DFT (LDA) gives Rb₅AgTe₃ (No. 189) (at 2 GPa) a volume per atom of 37.6 Å³ per atom.
PET-OMat-S (machine-learned potential) gives Ti4WC5 (R-3m) a formation energy per atom of -0.72 eV atom⁻¹.